DFT results

Crystal & Case & Theory & Remark & Result \\
\hline
clean α-Al$_2$O$_3$(0001) & C atom (in C4H10AlO; bonded to H, O and 2 C) of reacted AlMe2(OiPr) (split into C4H10AlO (on Al and O) and CH3 (on Al)), θ = 0.73 nm⁻² & r²SCAN ΔSCF on r²SCAN+rVV10 geometries & its lab check passed, but had no case like this; other products may be lower & carbon 1s ionisation energy referred to the adsorbate-free surface's vacuum level after calibration against a single measured line 292.08 eV \\
α-cristobalite SiO2(101) with 4.9 single silanols per nm² & C atom (in C4H11NSi; bonded to 3 H and Si) of the adsorbed product of the step O-SiMe2(NMe2)* + H → O-SiMe(NMe2)(CH2)* + H2 (earlier: SiMe2(NMe2)2 binds at O-H and loses NMe2 as HNMe2), coverage 0.61 per nm² & PBEsol ΔSCF on r²SCAN+rVV10 geometries & its lab check passed, but had no case like this; the product may have lower forms & carbon 1s ionisation energy referred to the adsorbate-free surface's vacuum level after calibration against a single measured line 289.98 eV \\
pristine am-InGaZnO$_4$ surface & C atom (in CH3Zn; bonded to 3 H and Zn) of reacted ZnMe2 (split into CH3Zn (on O) and CH3 (on In)), θ = 0.86 nm⁻² & PBEsol ΔSCF on r²SCAN+rVV10 geometries & its lab check passed, but had no case like this; one small patch, and a learned potential made the glass; other products may be lower & carbon 1s ionisation energy referred to the adsorbate-free surface's vacuum level after calibration against a single measured line 288.89 eV \\
Si(100)-(2×1), with one H on each dimer atom & C atom (in C5H5Ru; bonded to H, 2 C and Ru; one of 5 alike) of the adsorbed product of the step Si-H* + RuCp2 → Si-Ru(C5H5)* + CpH, coverage 0.85 per nm² & HSE06 ΔSCF on r²SCAN+rVV10 geometries & its lab check passed, but had no case like this; the product may have lower forms; less sure, as electrons probably drifted into a level that the hole pulls down & carbon 1s ionisation energy referred to the adsorbate-free surface's vacuum level after calibration against a single measured line 289.86 eV \\
(0001) face of ruthenium with 25% of its hcp hollows filled by oxygen in a 2×2 superstructure & C atom (bonded to 3 H and C) of intact adsorbed BuOH, θ = 0.99 nm⁻² & RPBE ΔSCF on r²SCAN+rVV10 geometries & its lab check passed, but had no case like this; the hole is probably overscreened in this small cell & E$_B$(C 1s) (E$_F$ = 0, calibrated to one experimental line) 284.56 eV \\
bare, unpassivated (10$\bar{1}$0) AlN & C atom (bonded to H, N and C; one of 2 alike) of intact adsorbed pyridine, θ = 1.08 nm⁻² & r²SCAN ΔSCF on r²SCAN+rVV10 geometries & its lab check passed, but had no case like this; less sure, as electrons probably drifted into a level that the hole pulls down & carbon 1s ionisation energy referred to the adsorbate-free surface's vacuum level after calibration against a single measured line 291.30 eV \\
bare, unpassivated (110) NiAl & C atom (in C4F4; bonded to F and C, and to Ni and Al of the surface) of reacted hexafluorobutadiene (split into 2 × F (on Al) and C4F4 (on Al and Ni)), θ = 1.08 nm⁻² & r²SCAN ΔSCF on r²SCAN+rVV10 geometries & its lab check passed, but had no case like this; other products may be lower & E$_B$(C 1s) (E$_F$ = 0, calibrated to one experimental line) 285.53 eV \\
hydroxylated monoclinic HfO2(-111), with 2.3 terminal OH and 2.3 bridging OH per nm² & C atom (in C6H16HfN2; bonded to 3 H and N; C-N 1.47 Å) of the adsorbed product of the step O-H* + O-Hf(NEtMe)3* → (O)2Hf(NEtMe)2* + HNEtMe (earlier: Hf(NEtMe)4 binds at O-H and loses NEtMe as HNEtMe), coverage 0.76 per nm² & r²SCAN ΔSCF on r²SCAN+rVV10 geometries & its lab check passed, but had no case like this; the product may have lower forms & carbon 1s ionisation energy referred to the adsorbate-free surface's vacuum level after calibration against a single measured line 289.78 eV \\
bare, unpassivated (110) RuAl & C atom (in C12H13Ru; bonded to H, 2 C and Ru; one of 5 alike) of reacted (benzene)(1,3-cyclohexadiene)ruthenium (split into C12H13Ru (on Al and Ru) and H (on Ru)), θ = 1.00 nm⁻² & PBEsol ΔSCF on r²SCAN+rVV10 geometries & its lab check passed, but had no case like this; other products may be lower & E$_B$(C 1s) (E$_F$ = 0, calibrated to one experimental line) 284.33 eV \\
gaseous trimethylgallium (GaMe3) & C atom (bonded to 3 H and Ga; one of 3 alike), isolated gas-phase molecule & HSE06 ΔSCF on r²SCAN+rVV10 geometries & its lab check passed, but lacked some of these elements & C 1s binding energy (referenced to the vacuum level, calibrated to one measured line) 289.60 eV; C 1s BE shift from C with 4 bonded H neighbors in CH$_4$ vapor -1.25 eV \\
pristine iridium (111) substrate & C atom (bonded to 3 F, and to Ir of the surface) of intact adsorbed CF3, θ = 0.98 nm⁻² & r²SCAN ΔSCF on r²SCAN+rVV10 geometries & its lab check passed, but had no case like this & E$_B$(C 1s) (E$_F$ = 0, calibrated to one experimental line) 289.28 eV \\
bare Cu(111) & C atom (bonded to 3 H and Al; one of 2 alike) of intact adsorbed AlHMe2, coverage 1.14 per nm² & r²SCAN ΔSCF on r²SCAN+rVV10 geometries & its lab check passed, but had no case like this & E$_B$(C 1s) (E$_F$ = 0, calibrated to one experimental line) 282.86 eV \\
bare β-Si3N4(0001) & C atom (in C4H11NSi; bonded to 3 H and N; C-N 1.51 Å) of reacted SiMe3(NMe2) (split into C4H11NSi (on N and Si), H (on N) and CH3 (on Si)), coverage 0.67 per nm² & r²SCAN ΔSCF on r²SCAN+rVV10 geometries & its lab check passed, but had no case like this; the surface is metastable, as it has a lower form; other products may be lower & carbon 1s ionisation energy referred to the adsorbate-free surface's vacuum level after calibration against a single measured line 291.82 eV \\
pristine molybdenum (110) substrate & C atom (in C6H6N; bonded to H and 2 C, and to Mo of the surface; C-C 1.43 to 1.46 Å, C-surface Mo 2.25 Å; one of 2 alike) of the adsorbed product of the step aniline → NHPh* + H* (aniline dissociates at a bond to H), θ = 0.89 nm⁻² & RPBE ΔSCF on r²SCAN+rVV10 geometries & its lab check passed, but had no case like this; the product may have lower forms & E$_B$(C 1s) (E$_F$ = 0, calibrated to one experimental line) 283.96 eV \\
gaseous trimethyl(methylcyclopentadienyl)platinum (Pt(MeCp)Me3) & C atom (bonded to H, 2 C and Pt; C-C 1.41 to 1.43 Å, C-Pt 2.33 Å; one of 2 alike), isolated gas-phase molecule & HSE06 ΔSCF on r²SCAN+rVV10 geometries & its lab check passed, but lacked some of these elements & C 1s binding energy (referenced to the vacuum level, calibrated to one measured line) 290.29 eV; C 1s BE shift from C with 4 bonded H neighbors in CH$_4$ vapor -0.55 eV \\
bare, unpassivated (100) TiN & C atom (in C5H2F5O2; bonded to 2 C and O; one of 2 alike) of reacted hexafluoroacetylacetone (enol) (split into C5H2F5O2 (on Ti) and F (on Ti)), θ = 0.86 nm⁻² & r²SCAN ΔSCF on r²SCAN+rVV10 geometries & its lab check passed, but had no case like this; other products may be lower & E$_B$(C 1s) (E$_F$ = 0, calibrated to one experimental line) 287.09 eV \\
bare C54-TiSi2(001) & C atom (bonded to 3 F and C; C-F 1.34 to 1.35 Å, C-C 1.52 Å) of intact adsorbed hexafluoroacetylacetone (enol), coverage 0.64 per nm² & RPBE ΔSCF on r²SCAN+rVV10 geometries & its lab check passed, but had no case like this; the thin slab distorts; the surface is metastable, as it has a lower form & E$_B$(C 1s) (E$_F$ = 0, calibrated to one experimental line) 292.07 eV \\
bare Rh(111) & C atom (bonded to 3 H and C; C-C 1.50 Å) of intact adsorbed acetylacetone (enol), coverage 1.01 per nm² & PBEsol ΔSCF on r²SCAN+rVV10 geometries & its lab check passed, but had no case like this & E$_B$(C 1s) (E$_F$ = 0, calibrated to one experimental line) 284.40 eV \\
pristine tungsten (110) substrate & C atom (in CH3O2S; bonded to 3 H and S) of reacted MeSO3H (split into CH3O2S (on W) and OH (on W)), θ = 0.88 nm⁻² & r²SCAN ΔSCF on r²SCAN+rVV10 geometries & its lab check passed, but had no case like this; other products may be lower & E$_B$(C 1s) (E$_F$ = 0, calibrated to one experimental line) 285.17 eV \\
CoSi$_2$(111) without adsorbates, its outer trilayer consisting of one Co plane between two Si planes & C atom (bonded to 3 H and C; C-C 1.52 Å) of intact adsorbed acetylacetone (enol), θ = 0.91 nm⁻² & r²SCAN ΔSCF on r²SCAN+rVV10 geometries & its lab check passed, but had no case like this & E$_B$(C 1s) (E$_F$ = 0, calibrated to one experimental line) 284.24 eV \\
bare Ge(100), with buckled dimers (p(2×2)) & C atom (bonded to H and 2 C; one of 5 alike) of intact adsorbed aniline, coverage 0.78 per nm² & HSE06 ΔSCF on r²SCAN+rVV10 geometries & less sure, as electrons probably drifted into a level that the hole pulls down & carbon 1s ionisation energy referred to the adsorbate-free surface's vacuum level after calibration against a single measured line 290.01 eV \\